GGA-PBEsol run on chlorine substituted for silicon at the coincidence interface between silicon-terminated CoSi₂(111) and beta-Si₃N₄(0001), Γ = 1/0.49 atoms/nm², 4:1 interface supercell, twisted by 0°, Si₃N₄ lattice strained -1.2% and -1.2% (remark: not checked against measurements; an idealized interface, with no sites tried inside the Si3N4) finished: solute segregation energy to the energetically preferred site from a substitutional site in bulk CoSi₂ (negative if bound) = -0.36 eV
RPBE run on As substituting for Si at the Σ9 (221)[1-10] symmetric tilt grain boundary in fluorite CoSi2, one solute atom per 1.27 nm² (remark: not checked against measurements) finished: solute segregation energy to the energetically preferred site from a substitutional site in bulk CoSi₂ (negative if bound) = -0.29 eV
r2SCAN meta-GGA run on P substituting for Co at the coincidence interface of Si-terminated CoSi2(111) with Ta-terminated WC-type TaN(0001), solute on the most compressed Co site, one per 0.86 nm², 7:12 cell match, 10.9° rotation, TaN strain -2.2% and -2.2% (remark: not checked against measurements; an idealized interface, with no sites tried inside the TaN) finished: segregation energy from substitutional solution in the CoSi₂ bulk (negative when the solute is bound) = 0.58 eV
r²SCAN+rVV10 run on B substituting for Si at the coincidence interface of Si-terminated CoSi2(111) with two sheets of graphene, substituting for Si 4.6 Å from the interface plane, one solute atom per 1.10 nm², matched at 3:7 surface cells, rotated by 10.9°, graphene strained by 0.1% and 0.1% (remark: not checked against measurements; an idealized interface, with no sites tried inside the graphene) finished: segregation energy from substitutional solution in the CoSi₂ bulk (negative when the solute is bound) = -0.65 eV
r2SCAN meta-GGA run on substitutional Sb on the Si site at the CoSi₂(111)/3C-SiC(111) coincidence interface (both sides Si-terminated), most open Si site substituted (one solute per 1.10 nm²), 9:13 commensurate cells, misorientation 13.9°, SiC strains 1.5% and 1.5% (remark: not checked against measurements; an idealized interface, with no sites tried inside the SiC) finished: segregation energy from substitutional solution in the CoSi₂ bulk (negative when the solute is bound) = -0.43 eV
r2SCAN meta-GGA run on S substituting for Si at the coincidence interface of Si-terminated CoSi2(111) with N-terminated wurtzite AlN(000-1), most open Si site substituted (one solute per 1.10 nm²), 9:13 commensurate cells, misorientation 13.9°, AlN strains 0.7% and 0.7% (remark: not checked against measurements; an idealized interface, with no sites tried inside the AlN) finished: segregation energy from substitutional solution in the CoSi₂ bulk (negative when the solute is bound) = -0.42 eV
RPBE run on As_Si at the CoSi₂(111)/Ti(0001) coincidence interface (Si-terminated CoSi₂), Γ = 1/0.86 atoms/nm², 7:12 interface supercell, twisted by 10.9°, Ti lattice strained -2.2% and -2.2% (remark: not checked against measurements; an idealized interface, with no sites tried inside the Ti; the partner has distorted; the interface was relaxed in a higher electronic state) finished: solute segregation energy to the energetically preferred site from a substitutional site in bulk CoSi₂ (negative if bound) = -0.61 eV
r2SCAN meta-GGA run on Co substituting for Si at the coincidence interface of Si-terminated CoSi2(111) with bcc Ta(110), substituting on the most compressed Si site, one antisite atom per 1.22 nm², matched at 5:8 surface cells, rotated by 24.7°, Ta strained by 0.5% and -1.5% (remark: not checked against measurements; an idealized interface, with no sites tried inside the Ta; the antisite atom relaxes over 1 Å off that site) finished: segregation energy from substitutional solution in the CoSi₂ bulk (negative when the solute is bound) = 0.20 eV
r2SCAN meta-GGA run on Al_Si at the CoSi₂(111)/Ru(0001) coincidence interface (Si-terminated CoSi₂), Γ = 1/0.86 atoms/nm², 7:13 interface supercell, twisted by 5.2°, Ru lattice strained 2% and 2% (remark: not checked against measurements; an idealized interface, with no sites tried inside the Ru) finished: solute segregation energy to the energetically preferred site from a substitutional site in bulk CoSi₂ (negative if bound) = -0.35 eV